compound & space group & theory & volume per atom [Å^3/atom] \\
\hline
ordered ZnSn0.25Ge0.25Si0.5As2 & #1 & PET-OMat-S (machine-learned potential) & 23.8 \\